compound & space group & case & method & remark & result \\
\hline
aqueous [Ge(C$_{2}$H$_{3}$O$_{2}$)(OH)$_{5}$]²⁻ ion & - & octahedral, singlet, ligand bound by 1 carboxyl O; ligand, in any protonation state: acetate & ωB97M-V/SMD//B3LYP-D4 with no outer waters & - & HOMO energy -9.744 eV; LUMO energy (may be a diffuse state) 0.882 eV; continuum solvation energy -896.7 kJ/mol; dipole moment (about the center of mass) 8.06 D \\
SiH$_{3}$Br* on W(110) & - & - & detailed balance with unit sticking on RPBE//rev-vdW-DF2 & the same calculation in rev-vdW-DF2 missed its lab check on binding energies; some starts fell apart, so it may be short-lived & log10 of the desorption rate constant in s⁻¹ (200 °C) -5.5; log10 of the desorption rate constant in s⁻¹ (300 °C) -1.6; log10 of the desorption rate constant in s⁻¹ (400 °C) 1.0 \\
Langmuir–Hinshelwood step cyclo[CCCH$_{2}$CH$_{2}$CCCH$_{2}$CH](a) + O(a) → cyclo[CCCH$_{2}$CHCCCHCH$_{2}$](a) + OH(a) over Ir(211) & - & - & rev-vdW-DF2 & this method missed its lab check & activation barrier from the separately adsorbed reactants 1.67 eV \\
Cu6 cluster adsorbed on the clean ($\bar{1}$11) surface of monoclinic HfO$_{2}$ & - & unreacted with the surface & PBEsol & the same calculation in r2SCAN+rVV10 missed its lab check & energy of the heaped or upright form less the flat-lying form 0.45 eV \\
gas-phase reaction SiMe2(NMe2)2 + HF → SiMe2F(NMe2) + HNMe2 & - & - & PBE0-D3(BJ) & - & magnitude of the transition state's imaginary frequency 232 cm-1; F-H distance in the transition state (breaking bond) 1.393 Å; Si-N distance in the transition state (breaking bond) 1.906 Å; N-H distance in the transition state (forming bond) 1.088 Å; Si-F distance in the transition state (forming bond) 2.289 Å \\
Mo & Im-3m & randomly placed interstitial B atoms, 6.0 per 100 lattice sites, atoms at rest, averaged over directions & r2SCAN + Kubo-Greenwood on PBEsol geometries & not checked against measurements & residual resistivity 32.3 μΩ cm; residual resistivity per defect concentration 5.4 μΩ cm per % of sites \\
glassy InGaZnO$_{4}$ & - & In atom (bonded to 6 O; 2.75 Å from the defect) at interstitial H (charge -1; as a hydroxyl; nearest metals Zn at 2.5 Å, Ga at 2.7 Å, Zn at 2.7 Å, In at 2.8 Å and Zn at 2.8 Å) & HSE06 on r2SCAN geometries & such values missed their lab check, which had only other elements; a learned potential made the glass; metals trap two of the electrons, and in HSE06 such forms are almost never as stable as charge +1; includes a lasting rearrangement of the glass & quadrupole coupling C_Q of ¹¹⁵In -293 MHz \\
layered hexagonal (held flat) AlN with Sc on 16.7% of the cation sites, with the dopants filling adjacent basal planes in turn & - & stress-free, Al40Sc8N48 cell & r2SCAN+rVV10 & - & volume per cation site 20.64 Å³; c/a ratio 1.239 \\